Simulation summary

Within HSE06 with spin-orbit coupling where it matters, over all directions, ZnAlON (R3m) is found to have a CBM effective mass of 0.29 mₑ.
Within r²SCAN, at 0 K, by one route, LN-type ZnTiO₃ is found to have a spontaneous electric polarisation (P_s) of 95.7 μC cm⁻².
Within r²SCAN+rVV10, the (10-10) surface of CsBe2SbF8 (P-3) is found to have an E_surf of 0.16 J m-2.
Within r²SCAN+rVV10, InGa2Se4 (Cc) is found to have a computed E_gap of 1.92 eV.
Within r²SCAN, RbB2AsO6 (Pna21) is found to have a magnetization M of 0.00 μB/atom.
Within r²SCAN, IrZnIn₂ (P4₂/mnm) is found to have a bulk elastic modulus of 109 GPa.
Mo₄RuAl₆B₄ (Immm) was studied in r²SCAN, where its bulk elastic modulus equals 214 GPa.
FeVO₄ (C2/m) (double counting: following, bands: pbesol, kelvin: 600, wavelength: 633) was studied in PBEsol+DMFT at 600 K with no U on the anions, where its energy gap of the paramagnetic state in the DFT+DMFT calculation of optical properties equals 1.1 eV, its DMFT-calculated reflectivity R at λ = 633 nm equals 23 %, its DMFT-calculated linear absorption coefficient for 633 nm light equals 7.3 per μm, its optical absorption edge of the insulator at α = 5 μm⁻¹ from dynamical mean-field theory equals 1.8 eV and its DMFT solar absorptance of a 200 nm film equals 55 %. In the lab, FeVO4 (phase I, P-1) shows a band gap of 2.1 eV.
CuPSe (Pnma) was studied in r²SCAN, where its computed E_gap equals 0.00 eV.
Co₇Pt (Fm3̄m) was studied in r²SCAN, where its cell volume per atom equals 11.5 Å³/atom.
Within r²SCAN, static, by perturbation theory, Rb₂Mo₃O₉(TeO₃) (P31c) is found to have a static Kurtz–Perry effective NLO coefficient d_KP of 8.44 pm/V and a largest zero-frequency second-harmonic coefficient d for co-polarized fields of 10.80 pm/V.
WOF₆ (Cm) was studied in r²SCAN+U+rVV10, where its shear elastic modulus equals 6 GPa and its Young's modulus E equals 14 GPa.